Mg<sub>3</sub>WO<sub>6</sub> (P2<sub>1</sub>/c) by DFT-r2SCAN -> K<sub>0</sub> 155 GPa
CaAgAuIn (F-43m) by DFT-r2SCAN -> K<sub>0</sub> 68 GPa
D022-TiGa<sub>3</sub> by DFT-r2SCAN -> K<sub>0</sub> 113 GPa
AuIn<sub>7</sub> (Fm-3m) by DFT-r2SCAN -> K<sub>0</sub> 47 GPa
SnGe<sub>2</sub>As<sub>3</sub> (C2/m) by r²SCAN+rVV10 -> K<sub>0</sub> 33 GPa
Ca<sub>4</sub>In<sub>3</sub>Ge<sub>4</sub> (C2/m) by DFT-r2SCAN -> K<sub>0</sub> 49 GPa
Ta<sub>3</sub>Mo (Immm) by DFT-r2SCAN -> K<sub>0</sub> 218 GPa
Nb4AuGeC2 (P-6m2) by DFT-r2SCAN -> K<sub>0</sub> 198 GPa